Simulation summary

ωB97M-V//ωB97X-D3(BJ) run on the gas-phase dissociative electron attachment e⁻ + GeCl3(NEt2) → GeCl2(NEt2) + Cl⁻ (remark: not checked against measurements) finished: reaction threshold energy from thermochemistry at 0 K = 0.19 eV
r2SCAN with semicore states run on a-InGaZnO (In:Ga:Zn = 5:1:3), O atom (bonded to 3 In at 2.02 to 2.10 Å), quenched structure 2, no defects (remark: such values missed their lab check; a learned potential made the glass) finished: ¹⁷O quadrupolar coupling constant C_Q = 5.12 MHz
PBE0-D3(BJ) run on gaseous [Ga(NEtMe)3]2 finished: dipole moment μ = 0.36 D, energy of the highest-lying occupied molecular orbital = -5.48 eV, computed H-L gap = 5.20 eV, ZPE correction to the electronic energy = 1749.7 kJ mol⁻¹, standard entropy S° at 298 K = 925 J/(mol K), harmonic frequency of the strongest IR band = 2956 cm-1
ωB97M-V/SMD//B3LYP-D4 run on second intermediate in the aqueous cleavage of the B-O bond of B(OH)2-OSi(OH)3 (a cluster model of borosilicate glass) by H2F3⁻, 3 further explicit waters, etchant at 1 mol/L, associative path; at this point: adduct finished: Wiberg bond index (WBI) for the B-O bond to the departing group = 0.54, IAO charge on the central B atom = 0.97 e, IAO charge on the leaving O = -0.78 e, WBI of the newly formed B–F bond = 0.73
HSE06 hybrid DFT run on rutile SnO2 [P42/mnm], Mg on Sn's site, charge -2 finished: separation between the magnesium atom and each of its 2 nearest oxygen atoms = 2.08 angstrom, k_stretch(Mg–O) for the 2 nearest O atoms = 2.1 eV/Å², distance from Mg to each of its 3rd to 6th closest O neighbors = 2.10 angstrom, k_stretch(Mg–O) for the 3rd–6th nearest O = 1.7 eV/Å²
harmonic transition-state theory on rev-vdW-DF2 run on reaction Ti(N(CH3)2)2(NH2)(Cp)* + H* → Ti(N(CH3)2)(NH2)(Cp)* + HN(CH3)2* on N/Ti-terminated TiN(100) (remark: this method missed its lab check on barriers) finished: log10 of the forward reaction rate per site in s⁻¹ at unit coverages and 200 °C = 2.3, log10 of the forward reaction rate per site in s⁻¹ at unit coverages and 300 °C = 4.2, log10 of the forward reaction rate per site in s⁻¹ at unit coverages and 400 °C = 5.6, log10 of the reverse rate coefficient in s⁻¹ per surface site at 300 °C, for unit coverages of the reacting species = -6.0
rev-vdW-DF2 run on one W atom on a free-standing pristine TaS2 monolayer with the trigonal prismatic 1H structure, where the atom settles on the sheet (remark: the same calculation in r2SCAN+rVV10 missed its lab check) finished: vertical distance from the sheet midplane = 2.00 angstrom
HSE06 on r2SCAN+rVV10 geometries run on GaN in the B4 (wurtzite) structure, ε = -3% (biaxial), (0001) film, collective wurtzite-to-wurtzite inversion via the layered-hexagonal geometry finished: computed band-gap energy (at the transition state) = 2.85 eV
r2SCAN+rVV10 run on Mn adatom on porous free-standing graphene lacking one six-atom ring, with 6 in-plane N atoms taking the place of the rim atoms, where the atom settles on the sheet (remark: this method missed its lab check) finished: vertical distance from the sheet midplane = 0.00 angstrom
DFT (PBEsol) run on Al3Ti [I4/mmm], Si at the Al position, Al 2b site, D0_22 structure (remark: not checked against measurements) finished: relative formation energy of Si (most stable site = 0) under extreme Al-rich conditions, at which a native defect forms at no energy cost = 0.00 eV, relative formation energy of Si (most stable site = 0) under extreme Ti-rich conditions, at which a native defect forms at no energy cost = 0.00 eV, relative formation energy of Si (most stable site = 0) at chemical potentials midway between the two limits = 0.00 eV
optB88-vdW//r2SCAN+rVV10 run on amorphous Al2O3 with 7.2 OH/nm², reaction O-H* + AlMe2(OiPr) → O-AlMe2* + iPrOH (AlMe2(OiPr) = isopropoxodimethylaluminium), 1.11 nm² of surface per supercell (remark: r2SCAN+rVV10 missed its lab check on barriers; an unconfirmed saddle; includes a surface proton's move; one patch of a glass that a learned potential made; the slab has a lower form) finished: ΔE‡ (from the adsorbed state) = 0.18 eV
ωB97M-V with measured sublimation enthalpies and rev-vdW-DF2's formation energy of the solid run on reaction Ti(N(CH3)2)3Cp(g) + 1/2 [AlI3]2(g) + 7/2 H2(g) → TiAl(s) + CpH(g) + 3 HN(CH3)2(g) + 3 HI(g) (remark: this method missed its lab check) finished: ΔH_rxn(298 K) = 4.08 eV
r2SCAN + transition-state theory run on interstitial H in amorphous In-Ga-Zn oxide (In:Ga:Zn = 3:1:2), 168-atom sample no. 5 (remark: a learned potential made the glass; the activation energy is too high, to judge by measurements) finished: defect diffusivity at 100 °C in charge state +1, as log10(D in cm²/s) = -16.6, defect diffusivity at 200 °C in charge state +1, as log10(D in cm²/s) = -13.4, defect diffusivity at 300 °C in charge state +1, as log10(D in cm²/s) = -11.3, defect diffusivity at 400 °C in charge state +1, as log10(D in cm²/s) = -9.9
rev-vdW-DF2 run on the reaction cyclo[C(CHCH2)CHCHCHCH]* → cyclo[C(CHCH)CHCHCHCH]* + H* on Al/Co-terminated CoAl(110) (remark: not checked against measurements) finished: reaction energy for separately adsorbed reactants and products = -0.23 eV
LAK on r2SCAN geometries run on a-InGaZnO (In:Ga:Zn = 1:3:2), O atom (bonded to 1 In, 1 Ga and 1 Zn; 3.61 Å from the defect) at an O vacancy (charge +2; the missing O was bonded to 2 In, 1 Ga and 1 Zn; nearest metals In at 2.1 Å, Ga at 2.2 Å, Zn at 2.5 Å, Zn at 3.6 Å and In at 3.6 Å) (remark: such values missed their lab check; a learned potential made the glass) finished: ¹⁷O quadrupolar coupling constant C_Q = 4.13 MHz
rev-vdW-DF2 run on the reaction Si2* → 2 Si* on Si-terminated NbSi2(10-12) (remark: not checked against measurements) finished: reaction energy for separately adsorbed reactants and products = 0.41 eV